Simulation summary

Q: What does LDA give for MoBr6 (P-31m) (at 3 GPa)?
A: The lowest q = 0 optical phonon frequency ν_opt (minus sign if imaginary) is 59.84 1/cm.